* Al2O3(0001) (α phase, clean surface), F atom (bonded to Cl, and to Al of the surface) of intact adsorbed ClF3, adsorbed at a surface density of 0.73 × 10¹⁴ per cm²: HSE06 ΔSCF on r²SCAN+rVV10 geometries (remark: its lab check passed, but had no case like this; at best metastable, as a reacted form is lower; less sure, as electrons probably drifted into a level that the hole pulls down) F 1s binding energy (referenced to the vacuum level of the adsorbate-free surface, calibrated to one measured line) 691.45 eV
* isolated neutral O–Cr atom pair, lowest electronic state found, unrestricted calculation: scalar-relativistic Hartree-Fock (remark: unlike r2SCAN's) net number of unpaired electrons at 0.2 Å 2, net number of unpaired electrons at 0.4 Å 2, net number of unpaired electrons at 0.45 Å 2, net number of unpaired electrons at 0.8 Å 4, net number of unpaired electrons at 0.9 Å 4, net number of unpaired electrons at 1 Å 4
* elemental silicon, C_Si-V_Si complex, charge -1, spin 1/2, about Cs symmetry, nucleus: Si with 3 Si at 2.33 to 2.34 Å, with the most spin: DD-PBE0 on HSE06 geometries spin density integrated over the atom's Voronoi cell 0.492 electrons
* B-doped wurtzite AlN with B on 12.5% of cation sites, stress-free, Al42B6N48 SQS supercell, one configuration: LDA (remark: the same calculation in r2SCAN+rVV10 missed its lab check) thickness-extensional coupling factor squared, k_t² 6.0 %
* hydrogen-free a-SiOC containing 9 at.% carbon (Si42C10O64 cell), reaction Si-O + NH3 → Si-NH2 + H-O of one molecule with one Si-O bond, single reaction site chosen for low E_TS and low E_product, 1.68 Å bond, first shell of attacked Si: 3 O and 1 C, of leaving O: 2 Si, θ(Si–O–Si) = 125°: PBE0-D3(BJ) on r²SCAN+rVV10 geometries (remark: the same calculation in r2SCAN+rVV10 missed its lab check on reaction energies; the glass is a bond-switching model) ΔE_rxn (vs. free molecule + empty glass, negative = favourable) -1.26 eV
* the Rh adatom on Si-terminated MnP-type RhSi(011), ideal cut, lowest-energy termination: RPBE + transition-state theory with r²SCAN vibrations (remark: the same calculation in r2SCAN missed its lab check on pure metals' adatoms) lg D_defect (D in cm²/s, 300 °C, ⊥ [100]) -11.2, base-10 logarithm of the surface mass-transport coefficient δD in cm³ s⁻¹ across [100] at 100 °C, stoichiometric material -40.6, base-10 logarithm of the surface mass-transport coefficient δD in cm³ s⁻¹ across [100] at 300 °C, stoichiometric material -29.7, base-10 logarithm of the surface mass-transport coefficient δD in cm³ s⁻¹ across [100] at 400 °C, stoichiometric material -26.7
* the reaction Ru(dmbd)(CO)2* → Ru(dmbd)(CO)* + CO* on Ru(10-15), dmbd: 2,3-dimethylbutadiene: harmonic transition-state theory on r²SCAN+rVV10//rev-vdW-DF2 (remark: the same calculation in rev-vdW-DF2 missed its lab check on barriers; the barrier may be far too high, as the path may not begin at the reactant's lowest pose; the path may not begin at the reactant's pose) log10 of the backward rate constant in site⁻¹ s⁻¹ at 300 °C and unit coverages 6.8
* Cu (Fm-3m), free-standing 1.24 nm thick (111) film, 6 atomic layers, 300 K, current along [10-1]: r²SCAN (remark: not checked against measurements) ballistic conductance per unit width 19.3 G₀/nm, ballistic electrical conductance divided by cross-section area 1.21 ×10¹⁵ S/m², ballistic conductance per unit area normalised by its bulk value 1.03, bulk-normalized conductivity (CRTA, same τ as bulk) 0.983
* gas-phase reaction Ti(iPr)(NMe2)3 → TiH(NMe2)3 + propene: ωB97M(2)//PBE0-D3(BJ) (remark: not checked against measurements) reaction enthalpy at 298 K 102.1 kJ/mol
* gas-phase reaction RhF4 → RhF3 + F: a collision-limit estimate on ωB97M-V//PBE0-D3(BJ) with Lindemann falloff (remark: not checked against measurements; unsure, as CCSD(T) disagrees) upper-limit log10 k (k in s⁻¹) at 300 °C with 100 Pa of N2 as bath gas -8.1
* Cl atom loss from gaseous GeCl3Br to form GeCl2Br: PBE0-D3(BJ)//ωB97X-D3(BJ) (remark: not checked against measurements) 0 K bond dissociation energy 3.66 eV
* amorphous Al2O3 on amorphous InGa3Zn2O8, O vacancy with added 2 H (charge +4; 1.1 Å into the amorphous Al2O3 from the interface; nearest its centre are O at 1.2 Å, Al at 1.5 Å and H at 1.8 Å) in a stack: PBEsol on HSE06 geometries (remark: atoms' shifts narrowly missed their lab check; one small model of the interface; includes a wider rearrangement of the stack; atoms move off their sites; the passivant doesn't stay bonded at the defect) initial-state Al 2p binding energy shift due to the defect, for a single atom 3.7 Å from the defect centre 0.93 eV, initial-state O 1s binding energy shift due to the defect, for a single atom 3.7 Å from the defect centre 1.21 eV, initial-state ΔBE(Al 2p) due to the defect (single atom, lower ΔBE of 2 site types 4.0 Å from defect center) 0.61 eV, initial-state Al 2p core-electron binding energy shift (ΔCEBE) induced by the defect on one atom lying 4.0 Å from its centre, the higher in value of 2 classes at that radius 1.15 eV, initial-state O 1s binding energy shift due to the defect, for a single atom 4.0 Å from the defect centre 0.73 eV, initial-state ΔBE(O 1s) due to the defect (single atom, lower ΔBE of 2 site types 4.8 Å from defect center) 1.07 eV
* In-Ga-Zn oxide (amorphous, 3:1:1 metal atomic ratio), O atom (bonded to 2 In and 1 Zn; to 2 In and 2 Zn without the defect; 2.99 Å from the defect) at an O vacancy holding one H (charge -1; as H on metal; the missing O was bonded to 2 In and 1 Zn; nearest metals Ga at 1.1 Å, Zn at 1.8 Å, Zn at 2.0 Å, In at 3.3 Å and Zn at 3.4 Å): r²SCAN (remark: such values missed their lab check; a learned potential made the glass; it may ionize in a larger cell; metals trap two of the electrons, and in HSE06 such forms are almost never as stable as charge +1) ¹⁷O QCC (C_Q) -3.70 MHz, η_Q 0.47
* (0001)-oriented β-Si3N4 with surface concentrations of 6.0 × 10¹⁴ NH2/cm² and 6.0 × 10¹⁴ NH/cm², C atom (bonded to 3 H and C; one of 8 alike) of intact adsorbed Ti(OiPr)4, adsorbed at a surface density of 0.67 × 10¹⁴ per cm²: r²SCAN ΔSCF on r²SCAN+rVV10 geometries (remark: its lab check passed, but had no case like this) C 1s binding energy (referenced to the vacuum level of the adsorbate-free surface, calibrated to one measured line) 289.02 eV
* substitutional N on the O site in amorphous Ga-Zn-O (Ga:Zn = 2:1), at the position of a host O atom formerly bound to Ga (1.84 Å), Ga (1.86 Å) and Ga (1.89 Å): r²SCAN (remark: a learned potential made the glass; not checked against measurements, and a related check on crystals missed; a single hole may be bound too weakly; one site in one model) (+1/0) donor level below the conduction band 1.46 eV, (0/−1) acceptor level below the conduction band 0.78 eV, (+1/0) donor level above the valence band 0.18 eV, (0/−1) acceptor level above the valence band 0.85 eV
* W(110) (clean surface), reaction imidazole → C3H3N2* + H* (by C-H scission), surface cell area 1.13 nm², p = 10 Pa: transition-state theory on rev-vdW-DF2//r²SCAN+rVV10 (remark: this method missed its lab check on sticking probabilities; a lower path may exist) base-10 logarithm of the unimolecular rate constant from the adsorbed state in s⁻¹ at 250 °C 4.6
* Sc-doped wurtzite AlN with Sc on 45.8% of cation sites, stress-free, Al26Sc22N48 SQS supercell, one configuration: r²SCAN+rVV10 lattice constant a 3.341 Å, lattice constant c 4.919 Å
* CH3⁻ formation from HNiPr2 by gas-phase DEA with loss of neutral CH3CHNHCH(CH3)2, parent molecule: diisopropylamine: PBE0-D3(BJ)//ωB97X-D3(BJ) (remark: not checked against measurements) thermochemical onset at 0 K 3.32 eV
* amorphous HfSiO4, reaction Si-O + H2 → Si-H + H-O of one molecule with one Si-O bond, at one 1.61 Å bond picked as typical, with the attacked Si bonded to 4 O, and the leaving O to 2 Si at an angle of 136° to the bond: PBE0-D3(BJ) on r²SCAN+rVV10 geometries (remark: not checked against measurements; a learned potential made the glass; the search is unsure in glasses with a metal) insertion energy of the intact molecule from the gas phase to a site beside the bond in the empty glass -0.08 eV
* oxidation of the Ge–Si bond in the SiGe cluster model Ge(SiH3)2(OH)-SiH3 by HO2⁻ in water, 3 additional explicit water molecules, 1 M etchant, stepwise oxidation: ωB97M-V/SMD//B3LYP-D4 (remark: this method missed its lab check; the change with temperature is unreliable; ωB97M-V's barriers for Ge and SiGe are far above those from measured etch rates) maximum Gibbs energy rise from the reactants or any minimum to a later transition state at 80 °C 40.6 kJ/mol, log10 of the pseudo-first-order Eyring rate constant per bond in s⁻¹ at 80 °C and 1 mol/L etchant 6.9
* zinc monoxide, Cu_Zn-V_Zn complex, charge +1, spin 2, about C1 symmetry, nucleus: O with 1 Cu at 1.94 Å and 3 Zn at 1.94 to 2.01 Å, 1.94 Å from the atom with the most spin: r²SCAN on HSE06 geometries (remark: the ground state is unsure; sensitive to the k-mesh) ¹⁷O C_Q 1.08 MHz, spin density integrated over the atom's Voronoi cell 0.103 electrons
* Rh(111) with one Rh atom 4.3 Å below the surface replaced by Cu: rev-vdW-DF2 (remark: this method missed its lab check on pure metals) Cu_Rh defect formation energy with chemical potentials from solid Cu and solid Rh 0.52 eV
* isolated O adatom on an unsupported 1T-HfS2 monolayer: dielectric-dependent range-separated hybrid r²SCAN (remark: the same atoms are lower as another defect; no stable state was found at the charge between them; such values missed their lab check) (0/−2) transition level above the valence band 2.70 eV, (0/−2) transition level below the conduction band 0.36 eV, charge-state transition energy E(0/-2) on the absolute vacuum scale -4.80 eV
* La3 Os1 (Pnma, No. 62), after r2SCAN structural relaxation, unit cell with c < a < b: r²SCAN + Boltzmann transport with a constant mean free path (remark: this method missed its lab check; the bands' parts of the mean Hall coefficient nearly cancel, so unequal scattering could change even its sign) ordinary Hall coefficient for B ∥ a and ω_cτ ≪ 1 at 295 K (R_H < 0 for electrons) -6.10 ×10⁻¹⁰ m³/C, ordinary Hall coefficient for B ∥ b and ω_cτ ≪ 1 at 295 K (R_H < 0 for electrons) -5.64 ×10⁻¹⁰ m³/C, normal Hall coefficient at 295 K in a weak magnetic field parallel to c (negative for n-type conduction) -5.18 ×10⁻¹⁰ m³/C, direction-averaged ordinary low-field Hall coefficient R_H at 295 K (negative for electrons) -5.64 ×10⁻¹⁰ m³/C
* P42/nmc-phase Hf0.5Zr0.5O2 whose cation sites are 6.25% Mg and whose O sites are 3.12% vacant, the vacancies compensating the dopant, +2% biaxial strain relative to the polar phase's (111) plane, lowest-energy orientation for this phase, one Hf15Zr15Mg2O62 SQS cell: PBEsol (remark: not checked against measurements; the tetragonal cell is distorted, and is tetragonal only on average) smallest pseudocubic lattice constant 5.087 Å, b_pc (a_pc ≤ b_pc ≤ c_pc) 5.093 Å, longest pseudocubic lattice parameter 5.177 Å
* Al(CH3CH(CH2)CH3)Cl adsorbed on Al-terminated θ-CuAl2(001): rev-vdW-DF2 adsorbate net charge from Bader charge analysis 0.00 e, work function change upon adsorption at one adsorbate per 1.46 nm² 0.05 eV, largest harmonic frequency of the adsorbed species 2996 cm-1
* isolated Al adatom on Al(111) with 0.25 ML of Ge substituted into the surface layer: r²SCAN+rVV10 (remark: this method missed its lab check on metal adatoms; the added element's arrangement is assumed) adatom binding energy relative to the free atom (negative = bound) -2.787 eV
* the gas-phase dissociation AlMe2F → AlMeF + CH3: ωB97M-V//ωB97X-D3(BJ) (remark: not checked against measurements) 0 K bond dissociation energy 3.65 eV
* Al5W (P6322), r2SCAN structure: PBEsol v_F (Fermi-surface average) 7.72 ×10⁵ m/s
* Ga2O3 in the amorphous state, O atom (bonded to 3 Ga; 3.75 Å from the defect) at interstitial H (charge -1; as H on metal; nearest metals Ga at 1.6 Å, Ga at 2.1 Å, Ga at 2.8 Å, Ga at 2.8 Å and Ga at 3.5 Å): r²SCAN (remark: such values missed their lab check; a learned potential made the glass; usually not the lowest form at this charge) ¹⁷O QCC (C_Q) 5.80 MHz, η_Q 0.35
* an adlayer of atomic Ti on Si-terminated TiSi(210) (axes b < c < a), 0.97 nm² cell: rev-vdW-DF2 (remark: lies above a mixture of thinner and denser layers in rev-vdW-DF2; the program warned about an electronic state) WF at 6.2 per nm² 3.68 eV, adsorbate Bader charge, averaged over the adlayer, at 6.2 adsorbates/nm² 0.39 e, WF at 8.2 per nm² 3.79 eV, adsorbate Bader charge, averaged over the adlayer, at 8.2 adsorbates/nm² 0.30 e, WF at 10.3 per nm² 3.98 eV, adsorbate Bader charge, averaged over the adlayer, at 10.3 adsorbates/nm² 0.28 e
* isolated neutral Al–Co atom pair, lowest state found, E(AB) − E(A) − E(B): scalar-relativistic MP2 (remark: not checked against measurements; less sure, as one determinant describes the pair poorly) pair potential V(r) at r = 1.1 Å 31.60 eV